DFT results

La$_{2}$AsTe (#166), +1% biaxial strain in the (11-20) plane by hybrid DFT (HSE06) → lowest optical phonon at the zone centre (negative if imaginary) 94.51 cm⁻¹
Zr$_{2}$CaTeO$_{8}$ (#65), +3% biaxial strain in the (001) plane by hybrid DFT (HSE06) → lowest optical phonon at the zone centre (negative if imaginary) 95.67 cm⁻¹
SnPbAs$_{2}$ (#122), on the lattice of CdSnAs2 by DFT (r2SCAN) → lowest optical phonon at the zone centre (negative if imaginary) -63.50 cm⁻¹
TaNiCu4 (F-43m), on the lattice of TaPtCu4 by DFT (PBEsol) → lowest optical phonon at the zone centre (negative if imaginary) 80.44 cm⁻¹
RbMgN3O6 (R3), on the lattice of CsMgN3O6 by DFT (r2SCAN) → lowest optical phonon at the zone centre (negative if imaginary) 66.15 cm⁻¹, mean electronic relative permittivity 2.534, long-wavelength refractive index (mean over directions) 1.592, birefringence (extraordinary less ordinary index) -0.033
Al$_{3}$CuRu$_{2}$ (#65) by DFT (LDA) → lowest optical phonon at the zone centre (negative if imaginary) 140.0 cm⁻¹
TiTaNb2Ge2 (P4mm) by DFT (r2SCAN) → lowest optical phonon at the zone centre (negative if imaginary) 64.34 cm⁻¹
BiBa$_{4}$AsO$_{8}$ (#65) by DFT (PBEsol) → lowest optical phonon at the zone centre (negative if imaginary) -56.38 cm⁻¹
Zn2AlBiO6 (R3) by DFT (r2SCAN) → lowest optical phonon at the zone centre (negative if imaginary) 124.2 cm⁻¹
CuZr$_{2}$Sc$_{2}$ (#139) by MACE-MPA-0 (machine-learned potential) → lowest optical phonon at the zone centre (negative if imaginary) 75.28 cm⁻¹
PbSn$_{2}$Si$_{5}$ (#111), -0.75% uniaxial strain along [001] by GFN1-xTB (tight binding) → lowest optical phonon at the zone centre (negative if imaginary) 26.94 cm⁻¹
CuAl2-type Ta2Ni (I4/mcm), +1% biaxial strain in the (100) plane by DFT (r2SCAN) → lowest optical phonon at the zone centre (negative if imaginary) 80.02 cm⁻¹
Mo$_{3}$P (#223) by PET-MAD-S 1.6 (machine-learned potential) → lowest optical phonon at the zone centre (negative if imaginary) 60.14 cm⁻¹
Sn$_{7}$Pd$_{5}$ (#107), -3% uniaxial strain along [100] by PET-OMat-S (machine-learned potential) → lowest optical phonon at the zone centre (negative if imaginary) 51.47 cm⁻¹
GaZn$_{2}$Rh$_{6}$Hf$_{3}$ (#71) by DFT (r2SCAN) → lowest optical phonon at the zone centre (negative if imaginary) 88.73 cm⁻¹
BiZrTi (#139) by DFT (PBEsol) → lowest optical phonon at the zone centre (negative if imaginary) 58.82 cm⁻¹